Computed values

[PBEsol] antipolar Pbca-HfO2 with 6.25% of the host cations replaced by yttrium and 1.56% of the oxygen sites left vacant to compensate, epitaxially strained to the (111) plane of the polar phase at +1% biaxial strain, in its own lowest-energy orientation, single Hf30Y2O63 SQS (remark: not checked against measurements): energy relative to the polar Pca21 film = -9.1 meV per formula unit